Simulation summary

Cd4SeSTe2 (Pm), -2.4% biaxial strain in the (001) plane / DFT (r2SCAN) / computed Eg: 0.50 eV
LuYSe2F2 (R-3m, #166) / DFT (PBEsol) / computed Eg: 1.78 eV